Task: estimate the RPBE//rev-vdW-DF2 result for adsorbed AlH(CH3)Cl on Al-terminated RuAl(100) (remark: the same calculation in rev-vdW-DF2 missed its lab check on binding energies).
Answer: harmonic free energy of adsorption at 10 Pa (200 °C) -0.21 eV, harmonic free energy of adsorption at 10 Pa (300 °C) 0.08 eV and harmonic free energy of adsorption at 10 Pa (400 °C) 0.35 eV

Task: estimate the r²SCAN+rVV10 result for an isolated Rh adatom on Rh(111) with 0.25 ML of Ru substituted into the surface layer (remark: this method missed its lab check on metal adatoms; the program warned about an electronic state; the slab's magnetism may be an artefact; the added element's arrangement is assumed).
Answer: adsorption energy from the free atom (negative if bound) -4.484 eV